wurtzite zinc(II) oxide, sodium-silver pair (Na(Zn)–Ag(Zn)), charge -1, spin 1/2, about Cs symmetry, nucleus: O with 3 Zn at 1.94 to 1.95 Å and 1 Ag at 2.26 Å, 2.26 Å from the atom with the most spin, mean of 2 alike / r²SCAN on HSE06 geometries (remark: sensitive to the k-mesh) / net spin on the atom (in its Voronoi cell): 0.091 electrons
AlOs [Pm3̄m], cobalt at the osmium position / optB86b-vdW on r²SCAN geometries (remark: not checked against measurements) / solution energy (against bulk Co and bulk Os): -0.27 eV
amorphous In-Ga-Zn-O (In:Ga:Zn = 3:2:1), In atom (neighbours O at 2.14, 2.15, 2.16, 2.20, 2.45 and 2.51 Å; nearest metal In at 3.17 Å; 2.19 Å from the defect) at an O vacancy (charge +2; the missing O was bonded to 2 In, 1 Ga and 1 Zn; nearest metals Ga at 2.0 Å, In at 2.1 Å, Zn at 2.2 Å, In at 2.2 Å and In at 3.4 Å) / HSE06 on r²SCAN geometries (remark: such values missed their lab check, which had only other elements; a learned potential made the glass) / quadrupole coupling C_Q of ¹¹⁵In: -193 MHz / field-gradient asymmetry η: 0.86
CH₃OH* → CH₂OH* + H* on Cp-precovered Ru(0001) (1.9 Cp/nm²), 1.59 nm² cell / optB88-vdW//rev-vdW-DF2 (remark: the same calculation in rev-vdW-DF2 missed its lab check on clean surfaces' barriers; the clean surface's cell may differ in width) / energy of the transition state less that on the clean surface, both relative to the gas: 0.19 eV
substitutional nitrogen impurity (N_O) in amorphous InGaZnO₄, at an O site originally bonded to Ga at 1.92 Å, Zn at 2.00 Å, Ga at 2.11 Å, In at 2.25 Å, Fermi level at the conduction band minimum, against ½N2 and ½O2 / HISS (remark: a learned potential made the glass; not checked against measurements, and a related check on crystals missed; one site in one model; includes a lasting rearrangement of the glass) / formation energy (charge -1): 3.10 eV
AlIn₃As₄ [P4̄3m], iridium at the indium position, an ordered alloy / r²SCAN+rVV10 / distance from the Ir atom to its nearest neighbour, As (charge +2): 2.38 Å / displacement of the Ir atom from the lattice site (charge +2): 0.02 Å / distance from the Ir atom to its nearest neighbour, As (charge +1): 2.40 Å / displacement of the Ir atom from the lattice site (charge +1): 0.03 Å
amorphous In-Ga-Zn-O (In:Ga:Zn = 5:1:6), In atom (bonded to 5 O at 2.13 to 2.33 Å), defect-free, quenched sample 5 / HSE06 on r²SCAN geometries (remark: such values missed their lab check, which had only other elements; a learned potential made the glass) / quadrupole coupling C_Q of ¹¹⁵In: -130 MHz
α-quartz SiO2 [P3221], Sn on Si's site next to Sn on Si's site, charge -1, spin 1/2, about C1 symmetry / HSE (remark: a lower, rearranged state exists) / net spin on all the O atoms: 0.61 electrons / net spin on all the Si atoms: 0.01 electrons / net spin on all the Sn atoms: 0.38 electrons
amorphous In-Zn-O with In:Zn = 1:2, In atom (bonded to 5 O; to 6 O without the defect; 2.71 Å from the defect) at an O vacancy (charge 0; the missing O was bonded to 3 In and 2 Zn; nearest metals Zn at 1.6 Å, In at 1.9 Å, In at 2.4 Å, Zn at 2.4 Å and In at 2.7 Å) / r²SCAN (remark: such values missed their lab check, which had only other elements; a learned potential made the glass; includes a lasting rearrangement of the glass) / quadrupole coupling C_Q of ¹¹⁵In: -295 MHz / field-gradient asymmetry η: 0.86
initially clean InP(110) after adsorption of 5.4 I atoms per nm², removal of one surface atom as InI3(g), 1.47 nm² cell / RPBE//r²SCAN+rVV10 (remark: not checked against measurements; a rebuilt layer, which a real surface needn't reach; an upper bound) / removal energy (at the easiest site found, with any ligands taken from the surface): 1.72 eV
monoclinic zirconium oxide [P2₁/c], hafnium-fluorine pair (Hf(Zr)–F(O)), charge 0, spin 1/2, on the O site with 3 Zr at a mean 2.09 Å, about C1 symmetry, nucleus: Zr with 7 O at 2.07 to 2.26 Å, 3.39 Å from the atom with the most spin / DD-PBE0 on HSE06 geometries / net spin on the atom (in its Voronoi cell): 0.036 electrons
C [Fd-3m], B on C's site next to O on C's site, charge 0, spin 1/2, about Cs symmetry, nucleus: C with 4 C at 1.53 to 1.55 Å, 2.33 Å from the atom with the most spin / r²SCAN on HSE06 geometries (remark: in a test radical the isotropic part was over 25% off the all-electron value) / isotropic ¹³C hyperfine coupling a: 41.3 MHz / axial ¹³C hyperfine coupling b (A∥ = a + 2b): 4.38 MHz
gallium on the silicon site near the interface of a-SiO₂ on a-InGaZnO₄, 1.3 Å into the amorphous SiO2 from interface 1, at a site bonded to 4 O / HSE (remark: one site in one model; a metastable level; involves a charge at which the stack's own anions bond to each other; this method missed its lab check; includes rebonding) / mass-weighted displacement ΔQ between the charge states (+1/0): 9.8 amu^½ Å
all-amorphous HfO₂-on-InGa₃Zn₂O₈ stack, O atom (bonded to 3 Ga at 1.86 to 1.87 Å; 2.9 Å from the defect's centre; 3.3 Å into the amorphous InGa3Zn2O8 from the interface) at an O vacancy with added F (charge +1; 1.1 Å into the amorphous InGa3Zn2O8 from the interface) in a stack / r²SCAN ΔSCF on HSE06 geometries (remark: atoms' shifts narrowly missed their lab check; one small model of the interface; includes a wider rearrangement of the stack) / core-level O 1s binding-energy shift (relative to the mean line inside the amorphous InGa3Zn2O8 without the defect): 0.79 eV
abstraction reaction CH₃ + Sn(N(CH₃)₂)4 → Sn(CH₃NCH₂)(N(CH₃)₂)3 + CH₄ (gas phase) / transition-state theory with Eckart tunneling on r²SCAN-D4//ωB97X-D3(BJ) / log10 of the rate constant in cm³ molecule⁻¹ s⁻¹ (100 °C, high-pressure limit): -14.3 / log10 of the rate constant in cm³ molecule⁻¹ s⁻¹ (200 °C, high-pressure limit): -14.0 / log10 of the rate constant in cm³ molecule⁻¹ s⁻¹ (300 °C, high-pressure limit): -13.7 / log10 of the rate constant in cm³ molecule⁻¹ s⁻¹ (400 °C, high-pressure limit): -13.5
α-Al2O3 [R-3c], Ga on Al's site next to a vacancy of O, net spin 0 μB at charge +2 and 1 μB at charge +1, in a metastable form at charge +1 / r²SCAN + one-dimensional multiphonon theory with HSE06 coupling (remark: one charge is never the lowest (negative U); other routes probably dominate; such values missed their lab check badly, and real capture can be far faster) / direct multiphonon capture cross-section at 300 K (electron capture at charge +2): 3.3e-24 cm²
orthorhombic (Pca2_1) Hf₀.₅Zr₀.₅O₂(001) ferroelectric capacitor with O-terminated IrO₂(100) electrodes at zero bias, 8 cation planes thick, ordered alloy, rutile IrO2 strained to fit the film, abrupt single-domain model, polarization counted from cubic fluorite, with 1/2 O removed and 1/2 F added for each outermost cation at its top interface, polarized toward the top interface, planes counted from the interface that the polarization points away from / r²SCAN+rVV10 (remark: not checked against measurements; an electrode reconstructed; the film became distorted at an interface) / mean cation Bader charge in cation plane 1: 2.65 e / mean cation Bader charge in cation plane 2: 2.67 e / mean cation Bader charge in cation plane 3: 2.67 e / mean cation Bader charge in cation plane 4: 2.67 e / mean cation Bader charge in cation plane 5: 2.67 e / mean cation Bader charge in cation plane 6: 2.67 e
monoclinic gallia, zinc-aluminum pair (Zn(Ga)–Al(Ga)), charge +1, spin 1, on the Ga site with 4 O at a mean 1.84 Å and the Ga site with 6 O at a mean 2.00 Å, about C1 symmetry, nucleus: Ga with 4 O at 1.82 to 1.92 Å, 1.92 Å from the atom with the most spin / HSE (remark: the isotropic part lacks core polarization) / principal ⁶⁹Ga hyperfine value (smallest in size): -30.5 MHz / principal ⁶⁹Ga hyperfine value (middle in size): -31.4 MHz / principal ⁶⁹Ga hyperfine value (largest in size): -32.4 MHz
an isolated pair of neutral Re and Ir atoms, lowest electronic state found, spin-unrestricted / scalar-relativistic LDA (remark: unlike r2SCAN's) / net number of unpaired spins (0.6 Å apart): 0.00 / net number of unpaired spins (0.8 Å apart): 4 / net number of unpaired spins (2 Å apart): 2
shorted capacitor of tetragonal (P42/nmc) Hf0.5Zr0.5O2 (100) between O-ended RuO2(100) electrodes, 8 cation planes thick, ordered alloy, clamped to the polar phase's lattice, pseudocubic indices, fourfold axis in the plane along the polar phase's long axis, rutile RuO2 strained to fit the film, abrupt single-domain model / spin-polarized r²SCAN+rVV10 on geometries relaxed without spin (remark: not checked against measurements; an electrode reconstructed; an energy is sensitive to spin; the reference film became distorted at an interface) / energy relative to the same capacitor with a polar film: 0 meV per formula unit
zinc-blende GaAs [F-43m], C on As's site next to Si on Ga's site, charge 0, C3v symmetry, local vibrational mode: the 4th highest of 4 / r²SCAN / share of the mode's kinetic energy (on the defect's Si): 0.61 / share of the mode's kinetic energy (on the defect's C): 0.12 / share of the mode's kinetic energy (on a Ga 2.11 Å from the defect's C, the highest in share of 3 such): 0.04 / share of the mode's kinetic energy (on a Ga 2.11 Å from the defect's C, the 2nd highest in share of 3 such): 0.04 / share of the mode's kinetic energy (on a Ga 2.11 Å from the defect's C, the 3rd highest in share of 3 such): 0.04 / share of the mode's kinetic energy (on an As 2.46 Å from the defect's Si, the highest in share of 3 such): 0.04
the reaction CH2NC* → CH2* + CN* on Ni/Si-terminated NiSi(111) / r²SCAN+rVV10//rev-vdW-DF2 (remark: not checked against measurements) / reaction energy (each species adsorbed separately): -0.40 eV
initially bare Mo(110), then modified (added Br: 4.8 per nm²), recoil ejection of MoBr from the surface, kick along the outward normal to the group MoBr as a whole with ligands that it shared with its neighbours, which has 10 Mo-Mo and 2 Br-Mo bonds to the surface and whose Mo lies 2.13 Å below the highest atom, 0.84 nm² cell at 0 K / RPBE on r²SCAN geometries (remark: the same calculation in r2SCAN missed its lab check on differences between elements' cohesive energies) / frozen-atom removal energy (to take neutral MoBr far away with every atom frozen): 7.61 eV
thermal Rh ALD on Rh(211) using Rh(EtCp)(chd) and O₂, doses: 10 Pa for 2 s then 100 Pa for 10 s, with 5 s purges, chd: 1,3-cyclohexadiene / a mean-field microkinetic model on RPBE//rev-vdW-DF2 (worse than guessing on published processes) (remark: this model missed its lab check; every site acts as a step edge in the model; the precursor already loosens a ligand as it lands; the model has no sink for the precursor's carbon, so any that stays limits growth; crowding rests on a rough rule; saturation is unsure, as dense layers rebuild the surface; unlimited, CVD-like growth from an endless supply of gas, with solid C favoured) / net Rh growth per cycle (200 °C): 1.2 atoms/nm² / net Rh growth per cycle (300 °C): 2.4 atoms/nm²